With DFT-HSE06, we obtain for IrRh (Pmmn) (remark: doubtful) a mean magnitude of the group velocity on the Fermi surface of 6.015 10⁵ m/s.
Calculations on CdZn₂Ga (P4/mmm) with r2SCAN+SOC (remark: doubtful) yield a mean magnitude of the group velocity on the Fermi surface of 13.59 10⁵ m/s.
With WC, we obtain for BaSi (Cmcm) (remark: doubtful) a mean magnitude of the group velocity on the Fermi surface of 3.207 10⁵ m/s.
With DFT-r2SCAN, we obtain for L12 Au₃Cu a mean magnitude of the group velocity on the Fermi surface of 8.980 10⁵ m/s, a Drude plasma energy ħω_p averaged over directions of 7.473 eV and a direction-averaged ρλ of 10.22 10⁻¹⁶ Ω m².
Calculations on RuCu₃ (Cmmm) with DFT (LDA) (remark: doubtful) yield a mean magnitude of the group velocity on the Fermi surface of 5.409 10⁵ m/s.
Calculations on ZrAuLi (I4mm) (at the lattice parameters of ZrAuCu) with DFT-r2SCAN yield a mean magnitude of the group velocity on the Fermi surface of 2.042 10⁵ m/s.
Calculations on Sr2CaAg (P4mm) with MS-B86bl (remark: doubtful) yield a mean magnitude of the group velocity on the Fermi surface of 3.295 10⁵ m/s.
With r2SCAN+SOC, we obtain for Mg₂AuIn (Fm3̄m) (remark: doubtful) a mean magnitude of the group velocity on the Fermi surface of 13.32 10⁵ m/s.
With DFT-r2SCAN, we obtain for GaAs (P63/mmc) (remark: doubtful) a mean magnitude of the group velocity on the Fermi surface of 8.111 10⁵ m/s.
Calculations on CaGe (Cmcm) (+3% (001) biaxial strain) with r2SCAN+SOC (remark: doubtful) yield a mean magnitude of the group velocity on the Fermi surface of 3.881 10⁵ m/s.
With DFT-r2SCAN, we obtain for omega-phase Ti (ε_[11̄00] = +2.4%, uniaxial) a mean magnitude of the group velocity on the Fermi surface of 2.071 10⁵ m/s, a total energy per atom referenced to zero strain of 5.329 meV atom⁻¹ and a σ_uniaxial (tensile > 0) of 4.152 GPa.
With DFT (LDA), we obtain for dhcp Cu (remark: doubtful) a mean magnitude of the group velocity on the Fermi surface of 9.823 10⁵ m/s.
Calculations on L12 TiPd₃ ((111) biaxial strain, ε_∥ = +1.5%, ε_⊥ = 0) with OFR2 yield a mean magnitude of the group velocity on the Fermi surface of 2.129 10⁵ m/s, a total energy per atom referenced to zero strain of 9.188 meV atom⁻¹ and an average in-plane stress (tensile positive) of 6.726 GPa.
With WC, we obtain for In₂SbSe (P4/mmm) (remark: doubtful) a mean magnitude of the group velocity on the Fermi surface of 9.757 10⁵ m/s.
With DFT-PBEsol, we obtain for W3Mn (Fm-3m) (remark: doubtful) a mean magnitude of the group velocity on the Fermi surface of 3.162 10⁵ m/s.
Calculations on CdNbNi₂ (P4/mmm) (at the lattice parameters of CdNbPt₂) with DFT-r2SCAN (remark: doubtful) yield a mean magnitude of the group velocity on the Fermi surface of 3.696 10⁵ m/s.